WMoO6 (P21/m) / rev-vdW-DF2 / heat of formation -2.1 eV/atom
InGa5AsP2Sb3 (Cm) / WC / heat of formation -0.2 eV/atom
Zr4Ni7Ge6 (Im-3m) / DFT-PBE / heat of formation -0.6 eV/atom
TaTi3Si4 (tantalum titanium silicide) (Pmmm) / LAK (remark: doubtful: it includes the strain energy of another functional's geometry) / heat of formation -0.4 eV/atom
In3As2Sb (I-4m2) / DFT-PBE (remark: doubtful: it includes the strain energy of another functional's geometry) / heat of formation -0.2 eV/atom
Hf2TaC3 (hafnium tantalum carbide) (C2/m) / DFT-PBEsol / heat of formation -0.9 eV/atom
CuAgBr2 (copper silver bromide) (R3m) / DFT-PBEsol / heat of formation -0.3 eV/atom
InTe (C2/m) / DFT-PBEsol / heat of formation -0.3 eV/atom [measured: InTe (I4/mcm): formation enthalpy = -17.2 kcal/mol (298 K)]